DFT results

We ran Hartree-Fock on CsNa2TaS4 (I-42m) and found that its shear modulus (Hill average) is 9.17 GPa, its Young's modulus (Hill average) is 23.55 GPa, its elastic constant C11 is 37.01 GPa, its elastic constant C12 is 15.21 GPa, its elastic constant C13 is 11.66 GPa and its elastic constant C33 is 21.05 GPa.

We ran GGA-PBEsol on AuIrS2 (R-3m) (-1% strain applied along the [0001] axis) and found that its volume is 18.8 Å³/atom.

We ran DFT-LDA on CaAlSi (Imma) and found that its density of states within about 0.2 eV of the Fermi level is 0.383 states/eV per atom.

When Ru2IrNi2Al5 (P4mm) is calculated with GGA-PBEsol, the formation energy is -0.72 eV/atom.